DFT results

| Formula | Symmetry | Functional | Result |
|---|---|---|---|
| Bi₂Ba₂O₂TeS₂ | C2/m | HSE | S–neighbour distance averaged over the 2 closest atoms 2.769 Å; Te–neighbour distance averaged over the 2 closest atoms 3.196 Å |
| ordered BaGaAlSe₃.₅S₀.₅ | Cm | r²SCAN | S–neighbour distance averaged over the 2 closest atoms 2.288 Å; Se–neighbour distance averaged over the 2 closest atoms 2.411 Å |
| ordered RaMg₂Se₁.₅S₁.₅ | C2 | HSE | S–neighbour distance averaged over the 2 closest atoms 2.510 Å; Se–neighbour distance averaged over the 2 closest atoms 2.602 Å |